WOBr₂ in Immm | r2SCAN+U+rVV10 | maximum local magnetic moment: 0.88 Bohr magnetons | saturation magnetic polarisation J_s: 0.00 T | unsigned degree of spin polarisation at E_F: 0.0 % | magnetic energy difference ΔE = E_other − E_FM (lowest-energy other order): -20 meV per magnetic atom
NaBa2Cd2Bi4 in Cmce | r²SCAN | mean atomic volume: 33 Å^3/atom
orthorhombic CaSnO₃ | r²SCAN | ion-clamped dielectric constant (r²SCAN): 3.94
Sc-Ni-Rh compound Sc₂NiRh in Fm3̄m | r²SCAN | calculated VBM–CBM gap: 0.0 eV
Rb-Au compound Rb₂Au₃ in Immm | GGA-PBE | magnetic moment per atom: 0.0 Bohr magnetons per atom
strontium nitride (Sr₂N₃) in P1 | r²SCAN | magnetic moment per atom: 0.0 Bohr magnetons per atom
Ta6OsSi2 in I4/mcm | GGA-PBE | mean atomic volume: 17 Å^3/atom
magnesium palladium oxide (Mg₄PdO₅) in R3̄m | GGA-PBE | shear modulus of elasticity: 93 GPa | E: 231 GPa
Ti2O in P321 | r²SCAN | magnetic moment per atom: 0.0 Bohr magnetons per atom
magnesium chromium vanadium oxide (MgCrV₂O₆) in R3 | r2SCAN+rVV10 | formation energy from the elements: -2.7 eV atom⁻¹
strontium beryllium fluoride (SrBe₂F₆) in P2 | HSE | magnetic moment per atom: 0.0 Bohr magnetons per atom
Rb-Mn-Bi compound RbMnBi in P4/nmm | HSE | calculated VBM–CBM gap: 1.1 eV